Simulation summary

Crystal; Space group; Case; Method; Remark; Isotropic component of the aluminum-27 hyperfine interaction [MHz]; Axial part b of the aluminum-27 hyperfine interaction (A∥ = A_iso + 2b) [MHz]
wurtzite AlN; P63mc; Fe on Al's site, charge +1, spin 2, about C3v symmetry, nucleus: Al with 4 N at 1.89 to 1.90 Å, 4.36 Å from the atom with the most spin, mean of 3 alike; r2SCAN on HSE06 geometries; the isotropic part lacks core polarization; 0.14; 0.25
monoclinic HfO2; P21/c; Al–Ta complex (Al_Hf–Ta_Hf), charge -1, spin 1/2, about C1 symmetry, nucleus: Al with 6 O at 1.85 to 2.10 Å, part of the defect, 3.76 Å from the atom with the most spin; PBEsol on HSE06 geometries; the isotropic part lacks core polarization; 4.05; 0.44